{"formula": "MnYSiN", "case": "(100)-oriented film, thickness t ≈ 7 Å (ordered-cell indices), Co substitution at the outermost Mn sites", "xc": "LDA", "density of states within about 0.2 eV of the Fermi energy [states/eV per atom]": 0.395, "spin polarization P close to the Fermi level [%]": -2.05, "maximum atom-resolved spin moment [Bohr magnetons]": 1.972}
{"formula": "SrZnGa2Sn", "sg": "Imm2", "xc": "HISS", "density of states within about 0.2 eV of the Fermi energy [states/eV per atom]": 0.149}
{"formula": "FePt2Ni2", "sg": "R3m", "case": "(11-20) surface, 6.6 Å film", "xc": "optB88-vdW", "density of states within about 0.2 eV of the Fermi energy [states/eV per atom]": 1.380, "spin polarization P close to the Fermi level [%]": -59.26, "maximum atom-resolved spin moment [Bohr magnetons]": 3.167}
{"formula": "orthorhombic CuAu5", "sg": "Cmmm", "case": "(010) slab, 12.2 Å slab", "xc": "SOGGA", "remark": "doubtful", "density of states within about 0.2 eV of the Fermi energy [states/eV per atom]": 0.271}
{"formula": "V8Cr", "sg": "I4/mmm", "xc": "HISS", "density of states within about 0.2 eV of the Fermi energy [states/eV per atom]": 1.159}
{"formula": "rhombohedral CrInO2", "sg": "R-3m", "case": "(11-20) slab, 9.0 Å slab", "xc": "LDA", "remark": "doubtful", "density of states within about 0.2 eV of the Fermi energy [states/eV per atom]": 0.358}
{"formula": "tetragonal Zn2AuMg", "sg": "I4/mmm", "xc": "HISS+SOC", "density of states within about 0.2 eV of the Fermi energy [states/eV per atom]": 0.147}
{"formula": "LaRu2NiGa4", "sg": "R-3m", "case": "(10-10) surface, 3.6 Å film", "xc": "r2SCAN", "density of states within about 0.2 eV of the Fermi energy [states/eV per atom]": 0.448}